formula	space group	functional	aggregate compressional wave velocity V_P [km s⁻¹]	polycrystalline shear wave velocity [km s⁻¹]	Debye characteristic temperature from elastic data [K]
FeCo3Ni2	P2/m	PBEsol	6.317	3.351	508.6
TiFe4Pd	#216	EAM (force field)	6.110	3.158	446.9
CuHf3N4	#221	PET-OMAD-S (machine-learned potential)	5.962	3.568	529.3
ScCo3B	#221	MACE-MPA-0 (machine-learned potential)	6.520	3.526	517.4